formula	system	theory	remark	initial-state chemical shift of the O 1s binding energy from its mean in the defect-free film [eV]	O 1s binding energy shift in the initial-state approximation, relative to the same atom without the defect [eV]
InGaZnO4 in the amorphous phase	O atom (bonded to 4 In; 3.35 Å from the defect) at interstitial H (charge -1; as H on metal; nearest metals Zn at 1.8 Å, In at 1.8 Å, In at 2.6 Å, In at 3.2 Å and Ga at 3.3 Å)	r2SCAN	not checked against measurements; a learned potential made the glass; usually not the lowest form at this charge; includes a lasting rearrangement of the glass; without the cell's charged background, about 0.2 eV higher per unit of positive charge; with the core hole its sign may differ	0.13	0.12